First-principles data

| formula | space group | case | method | remark | result | experiment |
|---|---|---|---|---|---|---|
| NiCaBaSbO<sub>6</sub> | F-43m | - | HSE06 | - | mean atomic volume 12 Å3/atom | - |
| HfSeTe | C2/m | - | r²SCAN+rVV10 | - | wavenumber of the lowest-lying optical phonon at the Brillouin zone centre (negative if imaginary) 57.09 cm^-1 | - |
| chalcopyrite copper aluminum disulfide | - | +3% (110) biaxial strain, out-of-plane dimension fixed | HISS | - | calculated lowest direct bandgap 3.598 eV; energy difference ΔE with respect to the unstrained lattice 19.53 meV/atom; half-trace of the in-plane stress tensor (compression negative) 5.255 GPa | unstrained CuAlS2 (I-42d): band gap 3.45 eV |
| GaWTaTi | F-43m | - | r²SCAN | doubtful: the average over energy may be far from the value at the Fermi level itself, and can even change the other way | electronic DOS in a window of about ±0.2 eV centered on the Fermi energy 0.358 states/eV per atom | - |
| SnBa<sub>3</sub>Te<sub>4</sub> | Pm-3m | - | PBEsol | - | G<sub>Hill</sub> 17.19 GPa; Hill-averaged Young's modulus 44.15 GPa; maximum zone-centre phonon frequency ω<sub>max</sub> of the modelled cell 119.6 cm^-1; Poisson's ratio (Voigt–Reuss–Hill average) 0.284; longitudinal sound velocity v<sub>l</sub> (polycrystalline) 3.235 km/s; isotropic aggregate V<sub>S</sub> 1.777 km/s | - |
| LiTi<sub>6</sub>As<sub>2</sub> | P-62m | - | PBEsol | without LO-TO splitting | ω<sub>max</sub>(Γ) 594 cm^-1 | - |
| tetragonal CHN | I4mm | at 4.5 GPa | HSE06+D3 | - | mean atomic volume 10 Å3/atom | - |
| Nb3Rh | Pm-3n | -2% biaxial strain in the (111) plane | HSE06 | without LO-TO splitting | ω<sub>max</sub>(Γ) 335 cm^-1 | - |